First-principles data

compound  symmetry  case  theory  result
CaTiO2Se  Pmm2  -  LDA  D_calc 4.341 g/cc; mean nearest-neighbour distance 2.142 Å; a-axis lattice constant 3.827 Å; b lattice parameter 4.966 Å; c-axis length 4.003 Å; mean distance d_avg of the 2 nearest atoms from the Ca site 2.766 Å
HfTi2Nb2N5  R3m, rhombohedral  +2% uniaxial strain parallel to [0001]  PBE  volume 10.6 Å³/atom
Sr2TiMnO6  Fm-3m, cubic  +2.4% isotropic strain within the (001) plane  r2SCAN  maximum site-projected spin moment 2.713 Bohr magnetons
CsCl-type TaMo  -  cell parameters taken from WMo  PBEsol  density of states within about 0.2 eV of the Fermi energy 0.521 states/eV per atom; mean Fermi speed 8.958 10⁵ m/s
cesium hexafluorobismuthate (CsBiF6)  R-3, rhombohedral  [1-100], [0001] shear strain component = +1.8%  PBE  strain energy 0.067 meV atom⁻¹; shear stress τ 0.056 GPa
TiMoRu2N2  P4mm  -  LDA  density of states within about 0.2 eV of the Fermi energy 0.774 states/eV per atom
AgY2Ge2  P4/mbm, tetragonal  +1% isotropic strain within the (100) plane  PET-OMAD-S (machine-learned potential)  strain energy 1.455 meV atom⁻¹; mean in-plane normal stress in the tension-positive convention 1.101 GPa
Rh3Pb2Te2  R-3m, rhombohedral  -  r2SCAN  heat of formation -0.24 eV/atom
SrCaRu2O6  Fm-3m, cubic  -  PET-OMat-S (machine-learned potential)  B0 154 GPa
strontium titanate (SrTiO3)  R3m, rhombohedral  +2.25% (11-20) biaxial strain, out-of-plane dimension fixed  PET-OMat-S+D3(BJ) (machine-learned potential)  strain energy 11.56 meV atom⁻¹; mean in-plane normal stress in the tension-positive convention 6.349 GPa
Pt3Pb2TeS  R3m  -  PBE  volume 23.8 Å³/atom
Ga5AlSb6  C222, orthorhombic  -  PBE  volume 30.1 Å³/atom
theta-alumina  -  -  PBEsol  effective mass of electrons 0.38 m_e
ScB7N8  Amm2  -  PET-OMAD-S+D3(BJ) (machine-learned potential)  volume 9.7 Å³/atom
TaCrN2  P-6, hexagonal  -  PW91  magnetic moment per atom 0.32 μB per atom
Al3PAsSb  Cm  -  PBE  B0 65 GPa